hexagonal Sb2Te, substitutional tin on the antimony site (Sn_{Sb}) (site 1 of 3), 1 in 24 by HSE06+D3(BJ) => density of electronic states g(E) within roughly 0.4 eV on either side of the Fermi level 0.133 states/eV per atom